DFT results

rev-vdW-DF2 predicts that GeTeSe (space group P2_1/c, No. 14) (remark: doubtful: the gap is so narrow that the bands may be inverted) has a mean electron effective mass of 0.65 electron masses.